Simulation summary

formula, theory, remark, result
Ni diffusion along the Σ5 (210)[001] symmetric tilt grain boundary in fcc Al, DFT (r2SCAN), this method missed its lab check, energy of the substitutional Ni above the most stable state of Ni there 0.39 eV; energy of the pair of substitutional Ni and a vacancy on Al sites above the most stable state of Ni there 0.62 eV; energy of the Ni interstitial or interstitialcy above the most stable state of Ni there 0.00 eV
lattice diffusion of Ni in fcc Ag, DFT (r2SCAN), this method missed its lab check, energy of the substitutional Ni above the most stable state of Ni there 0.00 eV; energy of the pair of substitutional Ni and a vacancy on Ag sites above the most stable state of Ni there 0.82 eV; energy of the Ni interstitial or interstitialcy above the most stable state of Ni there 2.02 eV
Ni diffusion along the Σ5 (001) twist grain boundary in fcc Cu, DFT (PBEsol), the same calculation in r2SCAN missed its lab check, energy of the substitutional Ni above the most stable state of Ni there 0.00 eV; energy of the pair of substitutional Ni and a vacancy on Cu sites above the most stable state of Ni there 0.69 eV